DFT results

- Mg9La16Y2 [C2/m], close pair: PBEsol DOS within ~0.4 eV of E_F 1.189 states/eV per atom, defect pairing energy (negative when pairing is favourable) -0.013 eV
- Ti3GaO [Cmcm]: LDA DOS within ~0.4 eV of E_F 0.686 states/eV per atom
- YPtSi [Pnma]: LDA DOS within ~0.4 eV of E_F 0.422 states/eV per atom
- Y2TeS [R3m], phosphorus at the tellurium position (P_Te), 1 in 13: HSE06 (remark: doubtful: the average over energy may be far from the value at the Fermi level itself, and can even change the other way) DOS within ~0.4 eV of E_F 0.166 states/eV per atom